DFT results

Compound & Symmetry & Functional & Remark & Energy of mixing ΔE_mix (reference states: Tl₂PtBr₄ and Tl₂NiBr₄, both in space group P4/mmm) [meV atom⁻¹] \\
\hline
Br₈NiPtTl₄ & I4/mmm, #139 & r2SCAN+rVV10 & doubtful: it includes the strain energy of another functional's geometry & -0.884 \\